zinc-blende gallium arsenide (F-43m), Sb_Ga, [defect] = 1×10²⁰ cm⁻³, q = +2, ignoring scattering from mobile carriers by PBEsol (partly with r2SCAN force constants) + T-matrix and Boltzmann transport (remark: the same calculation in r2SCAN missed its lab check on dopants that give free carriers; the change in the bonds probably reaches beyond the atoms calculated; from a small supercell, whose images affect the defect strongly) -> average phonon-defect relaxation rate 1/τ at 0.5 THz, mass mismatch only 0.0080 ns⁻¹, average phonon-defect relaxation rate 1/τ at 1 THz, mass mismatch only 0.20 ns⁻¹, average phonon-defect relaxation rate 1/τ at 1.5 THz, mass mismatch only 3.1 ns⁻¹, average phonon-defect relaxation rate 1/τ at 2 THz, mass mismatch only 18 ns⁻¹, average phonon-defect relaxation rate 1/τ at 3 THz, mass mismatch only 10 ns⁻¹, average phonon-defect relaxation rate 1/τ at 4 THz, mass mismatch only 3.4 ns⁻¹
alpha-alumina, Cd_Al, [defect] = 1×10²⁰ cm⁻³, q = -1, ignoring scattering from mobile carriers by r2SCAN + T-matrix and Boltzmann transport (remark: this method missed its lab check on dopants that give free carriers) -> average phonon-defect relaxation rate 1/τ at 2 THz, mass mismatch only 0.95 ns⁻¹, average phonon-defect relaxation rate 1/τ at 3 THz, mass mismatch only 8.0 ns⁻¹, average phonon-defect relaxation rate 1/τ at 4 THz, mass mismatch only 66 ns⁻¹, average phonon-defect relaxation rate 1/τ at 6 THz, mass mismatch only 170 ns⁻¹, average phonon-defect relaxation rate 1/τ at 8 THz, mass mismatch only 80 ns⁻¹, average phonon-defect relaxation rate 1/τ at 12 THz, mass mismatch only 42 ns⁻¹
4H-silicon carbide, vanadium at the silicon position, polytype 4H, cubic (k) Si site, charge state +1, N_def = 1E20 cm^-3, carrier scattering of phonons omitted by PBEsol (partly with r2SCAN force constants) + T-matrix and Boltzmann transport (remark: the same calculation in r2SCAN missed its lab check on dopants that give free carriers; from a small supercell, whose images affect the defect strongly) -> average phonon-defect relaxation rate 1/τ at 2 THz, mass mismatch only 0.059 ns⁻¹, average phonon-defect relaxation rate 1/τ at 3 THz, mass mismatch only 0.34 ns⁻¹, average phonon-defect relaxation rate 1/τ at 4 THz, mass mismatch only 1.3 ns⁻¹, average phonon-defect relaxation rate 1/τ at 6 THz, mass mismatch only 15 ns⁻¹, average phonon-defect relaxation rate 1/τ at 8 THz, mass mismatch only 70 ns⁻¹, average phonon-defect relaxation rate 1/τ at 12 THz, mass mismatch only 34 ns⁻¹
zinc-blende InAs (F-43m), Si on As's site, charge -1, no free-carrier scattering, 1e20 defects/cm³ by r2SCAN + T-matrix and Boltzmann transport (remark: this method missed its lab check on dopants that give free carriers; the host's gap nearly or wholly closes in this functional) -> average phonon-defect relaxation rate 1/τ at 0.5 THz, mass mismatch only 0.010 ns⁻¹, average phonon-defect relaxation rate 1/τ at 1 THz, mass mismatch only 0.22 ns⁻¹, average phonon-defect relaxation rate 1/τ at 1.5 THz, mass mismatch only 2.7 ns⁻¹, average phonon-defect relaxation rate 1/τ at 2 THz, mass mismatch only 4.4 ns⁻¹